Computed values

Calculations on TiMn₃N (P4/nmm, no. 129) with r2SCAN meta-GGA yield a formation energy of -0.72 eV/atom.
Calculations on scheelite-type calcium molybdenum oxide with r2SCANh yield a formation energy of -2.73 eV/atom. Experimentally, it has a formation enthalpy of -369.5 kcal/mol (298 K).